SrMg₂Si₂ (P2₁/m) by r2SCAN => energy of formation -0.34 eV/atom
Zr₃CuZn₃ (Imm2) by r2SCAN => energy of formation -0.24 eV/atom
RbIrF₅ (C2/c) by r2SCAN => energy of formation -2.15 eV/atom
LiAgCuBr₄ (Imma) by r²SCAN+rVV10 => energy of formation -0.75 eV/atom
NiCuP (P4/nmm) by r2SCAN => energy of formation -0.27 eV/atom
Ca8AgIn2 (C2/m) by r2SCAN => energy of formation -0.32 eV/atom
VMn₂Ni₉ (P4/mmm) by r2SCAN => energy of formation -0.20 eV/atom
VRh₆Zn (P4/mmm) by r2SCAN => energy of formation -0.30 eV/atom
Sc₆In₂B (Fm3̄m) by r2SCAN => energy of formation -0.49 eV/atom
Y₂Ga₅ (C2/m) by r2SCAN => energy of formation -0.67 eV/atom
La₂FeC (Immm) by r²SCAN+rVV10 => energy of formation -0.14 eV/atom
Dy₉Sb₅O₅ (P4/n) by r2SCAN => energy of formation -2.47 eV/atom
Ir3Zn2Ga2 (R-3m) by r2SCAN => energy of formation -0.30 eV/atom
Ca₂PdP₂ (C2/m) by r2SCAN => energy of formation -1.13 eV/atom
Na3CrPu3S8 (R-3m) by r2SCAN => energy of formation -1.72 eV/atom
La₂Zn₁₅Al₂ (R3̄m) by r2SCAN => energy of formation -0.30 eV/atom
TlSn₂VF₈ (P1̄) by r²SCAN+U => energy of formation -2.58 eV/atom
CaAcTcN4 (P21/m) by r2SCAN => energy of formation -0.98 eV/atom
CaRh₂Zn₃ (P6/mmm) by r2SCAN => energy of formation -0.54 eV/atom
Sn₆SeS₅ (C2/m) by r²SCAN+rVV10 => energy of formation -0.43 eV/atom
2,5-dithiobiurea (C2/c) by r²SCAN+rVV10 => energy of formation -0.13 eV/atom
LaZn₂In (Pmma) by r2SCAN => energy of formation -0.45 eV/atom
NaSr₂PuO₆ (P2₁/c) by r²SCAN+U => energy of formation -2.78 eV/atom
Y₄Pd₆Pt₇ (Im3̄m) by r2SCAN => energy of formation -0.86 eV/atom